DFT results

Crystal  Space group  System  Theory  Maximum PF/τ at room temperature [×10¹⁰ W/(m K² s)]  Maximum PF/τ at 600 K [×10¹⁰ W/(m K² s)]  Maximum PF/τ at 900 K [×10¹⁰ W/(m K² s)]
BaSi(PO4)2  C2/m  holes  r2SCAN + spin-orbit coupling  16  26  33